Computed values

According to LAK on r2SCAN geometries, an In atom (bonded to 5 O; 3.65 Å from the defect) at an O vacancy (charge 0; the missing O was bonded to 2 In, 1 Ga and 1 Zn; nearest metals In at 1.4 Å, Ga at 1.7 Å, In at 2.5 Å, Zn at 2.6 Å and In at 3.5 Å) in amorphous InGaZnO_x (In/Ga/Zn molar ratio 10/1/1) (remark: such values missed their lab check, which had only other elements; a learned potential made the glass) has a ¹¹⁵In quadrupolar coupling constant C_Q of 189 MHz.

At the HSE06 on r2SCAN geometries level, an In atom (bonded to 6 O; 2.80 Å from the defect) at an O vacancy with one H 2.5 Å away (charge -1; as H on metal; the missing O was bonded to 4 In; the metals nearest to the vacant site are In at 1.6 Å, In at 1.9 Å, In at 2.4 Å, In at 2.6 Å and Zn at 3.6 Å) in amorphous In-Zn oxide (In:Zn = 2:1) (remark: such values missed their lab check, which had only other elements; a learned potential made the glass; it may ionize in a larger cell; metals trap two of the electrons, and in HSE06 such forms are almost never as stable as charge +1) shows a ¹¹⁵In quadrupolar coupling constant C_Q of -171 MHz.

At the r²SCAN level, an In atom (bonded to 5 O at 2.06 to 2.21 Å) (the lower in coupling of 2 such) in amorphous In-Zn oxide (In:Zn = 5:1) (defect-free, quenched sample 6) (remark: such values missed their lab check, which had only other elements; a learned potential made the glass) shows a ¹¹⁵In quadrupolar coupling constant C_Q of -208 MHz and an electric field gradient asymmetry parameter of 0.58.

According to HSE06 on r2SCAN geometries, an In atom (bonded to 5 O; 2.68 Å from the defect) at interstitial H (charge +1; as a hydroxyl; nearest metals Zn at 2.4 Å, Zn at 2.5 Å, In at 2.7 Å, In at 2.7 Å and Zn at 3.0 Å) in amorphous indium zinc oxide with an atomic In:Zn ratio of 1:2 (remark: such values missed their lab check, which had only other elements; a learned potential made the glass) has a ¹¹⁵In quadrupolar coupling constant C_Q of 143 MHz.

At the LAK on r2SCAN geometries level, an In atom (neighbours O at 2.09, 2.14, 2.17, 2.20 and 2.36 Å; H at 1.95 Å; nearest metal Ga at 3.06 Å; 1.95 Å from the defect) at an O vacancy holding one H (charge +1; as H on metal; the missing O was bonded to 4 In; nearest metals In at 2.2 Å, In at 2.2 Å, In at 2.5 Å, In at 2.6 Å and Ga at 3.6 Å) in amorphous indium gallium oxide with an atomic In:Ga ratio of 2:1 (remark: such values missed their lab check, which had only other elements; a learned potential made the glass) shows a ¹¹⁵In quadrupolar coupling constant C_Q of 88 MHz and an electric field gradient asymmetry parameter of 0.50.

At the r²SCAN level, an In atom (bonded to 5 O; 3.61 Å from the defect) at an O vacancy (charge +2; the missing O was bonded to 4 In; nearest metals In at 2.0 Å, In at 2.6 Å, In at 2.6 Å, In at 2.7 Å and In at 3.6 Å) in amorphous InGaZnO_x (In/Ga/Zn molar ratio 4/1/1) (remark: such values missed their lab check, which had only other elements; a learned potential made the glass; includes a lasting rearrangement of the glass; the sign means little, as η is near 1) shows a ¹¹⁵In quadrupolar coupling constant C_Q of 78 MHz and an electric field gradient asymmetry parameter of 0.97.

According to HSE06 on r2SCAN geometries, an In atom (bonded to 5 O; 3.03 Å from the defect) at an O vacancy holding two H (charge 0; as two H on metals; the missing O was bonded to 2 In and 2 Zn; nearest metals In at 2.1 Å, Zn at 2.3 Å, In at 2.4 Å, Zn at 2.6 Å and Zn at 3.7 Å) in amorphous In-Ga-Zn oxide (In:Ga:Zn = 5:1:3) (remark: such values missed their lab check, which had only other elements; a learned potential made the glass) has a ¹¹⁵In quadrupolar coupling constant C_Q of 264 MHz.

At the r²SCAN level, an In atom (bonded to 5 O; 3.64 Å from the defect) at an O vacancy (charge 0; the missing O was bonded to 2 In, 1 Ga and 1 Zn; nearest metals Zn at 1.6 Å, Ga at 1.7 Å, In at 2.4 Å, In at 2.6 Å and In at 3.5 Å) in amorphous InGaZnO_x (In/Ga/Zn molar ratio 2/3/1) (remark: such values missed their lab check, which had only other elements; a learned potential made the glass) shows a ¹¹⁵In quadrupolar coupling constant C_Q of -106 MHz and an electric field gradient asymmetry parameter of 0.66.

At the LAK on r2SCAN geometries level, an In atom (bonded to 6 O; 2.84 Å from the defect) at interstitial H (charge -1; as a hydroxyl; nearest metals In at 2.5 Å, In at 2.7 Å, In at 2.8 Å, In at 2.8 Å and In at 3.1 Å) in amorphous indium zinc oxide with an atomic In:Zn ratio of 1:1 (remark: such values missed their lab check, which had only other elements; a learned potential made the glass; it may ionize in a larger cell; metals trap two of the electrons, and in HSE06 such forms are almost never as stable as charge +1) shows a ¹¹⁵In quadrupolar coupling constant C_Q of 180 MHz.

At the r²SCAN level, an In atom (bonded to 6 O at 2.09 to 2.37 Å) in amorphous In2O3 (defect-free quenched configuration #5) (remark: such values missed their lab check, which had only other elements; a learned potential made the glass) shows a ¹¹⁵In quadrupolar coupling constant C_Q of 178 MHz and an electric field gradient asymmetry parameter of 0.43.

At the HSE06 on r2SCAN geometries level, an In atom (bonded to 5 O; 2.40 Å from the defect) at an O vacancy (charge +2; the missing O was bonded to 3 In and 1 Zn; nearest metals In at 2.0 Å, Zn at 2.3 Å, In at 2.4 Å, In at 2.7 Å and In at 3.5 Å) in amorphous In-Zn oxide (In:Zn = 1:3) (remark: such values missed their lab check, which had only other elements; a learned potential made the glass; includes a lasting rearrangement of the glass) shows a ¹¹⁵In quadrupolar coupling constant C_Q of 274 MHz.

At the HSE06 on r2SCAN geometries level, an In atom (bonded to 6 O; 3.88 Å from the defect) at an O vacancy holding one H (charge -1; as H on metal; the missing O was bonded to 2 In and 1 Ga; nearest metals In at 2.0 Å, In at 2.1 Å, Ga at 2.1 Å, Zn at 2.7 Å and Zn at 3.2 Å) in amorphous InGaZnO_x (In/Ga/Zn molar ratio 2/1/1) (remark: such values missed their lab check, which had only other elements; a learned potential made the glass; it may ionize in a larger cell; metals trap two of the electrons, and in HSE06 such forms are almost never as stable as charge +1) shows a ¹¹⁵In quadrupolar coupling constant C_Q of -210 MHz.

According to r²SCAN, an In atom (bonded to 5 O and 1 H; to 6 O without the defect; 2.16 Å from the defect) at an O vacancy holding two H (charge +2; as one H on metal and a hydroxyl; the missing O was bonded to 4 In; nearest metals In at 2.2 Å, In at 2.2 Å, In at 2.2 Å, In at 2.7 Å and In at 3.8 Å) in amorphous indium gallium oxide with an atomic In:Ga ratio of 3:1 (remark: such values missed their lab check, which had only other elements; a learned potential made the glass) has a ¹¹⁵In quadrupolar coupling constant C_Q of -178 MHz and an electric field gradient asymmetry parameter of 0.20.

According to LAK on r2SCAN geometries, an In atom (with a share of the trapped electrons; neighbours O at 2.11, 2.13, 2.14 and 2.39 Å; nearest metal Ga at 3.00 Å; 1.9 Å from the defect) at an O vacancy (charge 0; the missing O was bonded to 2 In and 2 Ga; nearest metals In at 1.9 Å, Ga at 2.1 Å, Ga at 2.2 Å, In at 2.4 Å and Zn at 2.9 Å) in amorphous In-Ga-Zn oxide (In:Ga:Zn = 2:1:2) (remark: such values missed their lab check, which had only other elements; a learned potential made the glass; it may ionize in a larger cell) has a ¹¹⁵In quadrupolar coupling constant C_Q of -78 MHz and an electric field gradient asymmetry parameter of 0.12.

At the r²SCAN level, an In atom (bonded to 5 O; 3.39 Å from the defect) at an O vacancy holding one H (charge +1; as H on metal; the missing O was bonded to 2 In and 2 Zn; nearest metals Zn at 1.7 Å, Zn at 1.8 Å, In at 2.5 Å, In at 2.7 Å and Zn at 3.6 Å) in amorphous InGaZnO_x (In/Ga/Zn molar ratio 3/1/1) (remark: such values missed their lab check, which had only other elements; a learned potential made the glass) shows a ¹¹⁵In quadrupolar coupling constant C_Q of -211 MHz and an electric field gradient asymmetry parameter of 0.30.

According to LAK on r2SCAN geometries, an In atom (bonded to 6 O; 2.64 Å from the defect) at interstitial H (charge -1; as a hydroxyl; nearest metals In at 2.5 Å, In at 2.5 Å, Ga at 2.5 Å, Ga at 2.6 Å and In at 2.6 Å) in amorphous indium gallium oxide with an atomic In:Ga ratio of 1:2 (remark: such values missed their lab check, which had only other elements; a learned potential made the glass; metals trap two of the electrons, and in HSE06 such forms are almost never as stable as charge +1) has a ¹¹⁵In quadrupolar coupling constant C_Q of 114 MHz.

According to HSE06 on r2SCAN geometries, an In atom (bonded to 5 O and 1 H; to 5 O without the defect; 1.89 Å from the defect) at interstitial H (charge -1; as H on metal; nearest metals In at 1.9 Å, In at 1.9 Å, Zn at 2.3 Å, In at 2.7 Å and Ga at 3.3 Å) in amorphous InGaZnO_x (In/Ga/Zn molar ratio 3/2/1) (remark: such values missed their lab check, which had only other elements; a learned potential made the glass; usually not the lowest form at this charge) has a ¹¹⁵In quadrupolar coupling constant C_Q of -168 MHz.

According to LAK on r2SCAN geometries, an In atom (bonded to 4 O; 3.92 Å from the defect) at an O vacancy with one H 2.7 Å away (charge -1; as H on metal; the missing O was bonded to 1 In, 1 Ga and 1 Zn; the metals nearest to the vacant site are Ga at 1.6 Å, Zn at 1.7 Å, In at 2.3 Å, Zn at 3.2 Å and Zn at 3.7 Å) in amorphous In-Ga-Zn oxide (In:Ga:Zn = 5:1:6) (remark: such values missed their lab check, which had only other elements; a learned potential made the glass; it may ionize in a larger cell; metals trap two of the electrons, and in HSE06 such forms are almost never as stable as charge +1; the sign means little, as η is near 1) has a ¹¹⁵In quadrupolar coupling constant C_Q of 257 MHz.

At the HSE06 on r2SCAN geometries level, an In atom (bonded to 6 O at 2.13 to 2.25 Å) in amorphous In-Ga-Zn oxide (In:Ga:Zn = 2:1:3) (defect-free, quenched sample 3) (remark: such values missed their lab check, which had only other elements; a learned potential made the glass) shows a ¹¹⁵In quadrupolar coupling constant C_Q of 161 MHz.

At the LAK on r2SCAN geometries level, an In atom (bonded to 5 O and 1 H; to 5 O without the defect; 2.14 Å from the defect) at an O vacancy holding one H (charge -1; as H on metal; the missing O was bonded to 3 In and 1 Ga; nearest metals Ga at 1.9 Å, In at 2.4 Å, In at 2.6 Å, In at 2.7 Å and In at 3.1 Å) in amorphous indium gallium oxide with an atomic In:Ga ratio of 1:1 (remark: such values missed their lab check, which had only other elements; a learned potential made the glass; it may ionize in a larger cell; metals trap two of the electrons, and in HSE06 such forms are almost never as stable as charge +1; includes a lasting rearrangement of the glass) shows a ¹¹⁵In quadrupolar coupling constant C_Q of -174 MHz.

At the LAK on r2SCAN geometries level, an In atom (neighbours O at 2.06, 2.07, 2.16 and 2.21 Å; H at 1.84 Å; nearest metal In at 3.24 Å; 1.84 Å from the defect) at an O vacancy holding two H (charge 0; as one H on metal and a hydroxyl; the missing O was bonded to 3 In; nearest metals In at 2.0 Å, In at 2.2 Å, In at 2.3 Å, Zn at 3.0 Å and In at 3.2 Å) in amorphous InGaZnO4 (remark: such values missed their lab check, which had only other elements; a learned potential made the glass; includes a lasting rearrangement of the glass; the sign means little, as η is near 1) shows a ¹¹⁵In quadrupolar coupling constant C_Q of -80 MHz and an electric field gradient asymmetry parameter of 0.89.

According to r²SCAN, an In atom (bonded to 6 O at 2.09 to 2.27 Å) in amorphous InGaZnO_x (In/Ga/Zn molar ratio 1/2/1) (defect-free quenched configuration #8) (remark: such values missed their lab check, which had only other elements; a learned potential made the glass) has a ¹¹⁵In quadrupolar coupling constant C_Q of 142 MHz and an electric field gradient asymmetry parameter of 0.74.